Calculated properties

Calculations on rs-AlN with 12.5 cation% Ca and 12.5 cation% Si (stress-free, one quasi-random Al36Ca6Si6N48 cell) with GGA-PBEsol (remark: not checked against measurements) yield a unit-cell dimension a of 4.145 angstrom.
With DFT-LDA, we obtain for wurtzite Al<sub>0.67</sub>Sc<sub>0.33</sub>N co-doped with Mg (2.08% of cation sites) and Hf (2.08% of cation sites) (stress-free, one quasi-random Al30Sc16HfMgN48 cell) (remark: not checked against measurements) a unit-cell dimension a of 3.265 angstrom and a c-axis lattice parameter of 4.910 angstrom.
With r2SCAN+rVV10, we obtain for perovskite GdScO3 ((001) film at 0% biaxial strain, space group Pnma, pseudocubic axes a ≤ b) (remark: not checked against measurements; functionals give different space groups) a length of lattice vector a of 3.949 angstrom, a cell length b of 3.949 angstrom, a c-axis lattice constant of 3.953 angstrom, a V<sub>cell</sub>/Z of 61.57 Å^3, a mean interoctahedral B–X–B bond angle of 141.2 ° and a maximum deviation of the cell angles from 90° of 2.9 °.
With DFT-LDA, we obtain for wurtzite Ga0.75Sc0.25N with Y on 4.17% of the cation sites (stress-free, one quasi-random Ga34Sc12Y2N48 cell) (remark: not checked against measurements) a unit-cell dimension a of 3.267 angstrom and a c-axis lattice parameter of 5.153 angstrom.
With HSE06 hybrid DFT, we obtain for polar orthorhombic (Pca21) Hf0.5Zr0.5O2 with Al on 6.25% of the cation sites, Ge on 3.12% of the cation sites and compensating vacancies on 1.56% of the O sites (stress-free, one quasi-random Zr15Hf14Al2GeO63 cell) (remark: not checked against measurements; the polar phase is strongly distorted) a unit-cell dimension a of 5.264 angstrom, a b-axis length of 5.004 angstrom and a c-axis lattice parameter of 5.055 angstrom.
Calculations on GaN, layered hexagonal, buckling suppressed by constraint, La dopant on 25% of cation sites (stress-free, one quasi-random Ga36La12N48 cell) with r2SCAN+rVV10 (remark: not checked against measurements) yield a unit-cell dimension a of 3.520 angstrom and a c-axis lattice parameter of 5.092 angstrom.
Calculations on wurtzite ZnO with Na on 8.33% of the cation sites and In on 8.33% of the cation sites (stress-free, one quasi-random Zn40Na4In4O48 cell) with GGA-PBEsol (remark: not checked against measurements) yield a unit-cell dimension a of 3.291 angstrom and a c-axis lattice parameter of 5.246 angstrom.
Calculations on Sn-alloyed BaTiO<sub>3</sub> perovskite with 6 Sn on the Ti sublattice per 8 formula units (one quasi-random cell, stress-free, space group P4mm, pseudocubic axes a ≤ b ≤ c) with r2SCAN+rVV10 (remark: not checked against measurements) yield a length of lattice vector a of 4.081 angstrom, a cell length b of 4.081 angstrom, a c-axis lattice constant of 4.119 angstrom, a V<sub>cell</sub>/Z of 68.59 Å^3 and a mean interoctahedral B–X–B bond angle of 178.3 °.
Calculations on polar orthorhombic (Pca21) ZrO2 with Mg on 3.12% of the cation sites and compensating vacancies on 1.56% of the O sites ((001) film at 0% biaxial strain, one quasi-random Zr31MgO63 cell) with r2SCAN+rVV10 (remark: not checked against measurements) yield a unit-cell dimension a of 5.261 angstrom, a b-axis length of 5.059 angstrom and a c-axis lattice parameter of 5.094 angstrom.
Calculations on layered hexagonal (held flat) GaN with Sc on 33.3% of the cation sites (clamped to the wurtzite phase's (0001) plane at -1% biaxial strain, one quasi-random Ga32Sc16N48 cell) with r2SCAN+rVV10 (remark: not checked against measurements) yield a unit-cell dimension a of 3.266 angstrom and a c-axis lattice parameter of 4.921 angstrom.
With RPBE, we obtain for Cu3Au-type TiIr<sub>3</sub> a length of lattice vector a of 3.893 angstrom. Measurements on it find a = 3.847 Å (L1_2).
With GGA-PBEsol, we obtain for Ce-doped polar orthorhombic Hf<sub>0.5</sub>Zr<sub>0.5</sub>O<sub>2</sub> (Pca2₁) with Ce on 6.25% of cation sites ((001) film at -1% biaxial strain, one quasi-random Hf15Zr15Ce2O64 cell) (remark: not checked against measurements) a unit-cell dimension a of 5.208 angstrom, a b-axis length of 5.011 angstrom and a c-axis lattice parameter of 5.120 angstrom.
Calculations on wurtzite AlN co-doped with Mg (4.17% of cation sites) and Ge (4.17% of cation sites) (stress-free, one quasi-random Al44Mg2Ge2N48 cell) with DFT-LDA (remark: not checked against measurements) yield a unit-cell dimension a of 3.098 angstrom and a c-axis lattice parameter of 4.962 angstrom.
Calculations on wurtzite GaN with Sc on 8.33% of the cation sites ((0001) film at +3% biaxial strain, one quasi-random Ga44Sc4N48 cell) with GGA-PBEsol (remark: not checked against measurements) yield a unit-cell dimension a of 3.306 angstrom and a c-axis lattice parameter of 5.101 angstrom.
Calculations on Ruddlesden-Popper Sr2HfO4 ((001) film at +2% biaxial strain, space group P42/ncm, the ideal Ruddlesden-Popper cell's axes a ≤ b) with GGA-PBEsol (remark: not checked against measurements) yield a length of lattice vector a of 4.193 angstrom, a cell length b of 4.193 angstrom, a c-axis lattice constant of 12.258 angstrom, a V<sub>cell</sub>/Z of 107.76 Å^3 and a mean interoctahedral B–X–B bond angle of 170.2 °.
Calculations on wurtzite AlN co-doped with Ca (16.7% of cation sites) and Ge (16.7% of cation sites) (stress-free, one quasi-random Al32Ca8Ge8N48 cell) with DFT-LDA (remark: not checked against measurements) yield a unit-cell dimension a of 3.194 angstrom and a c-axis lattice parameter of 5.097 angstrom.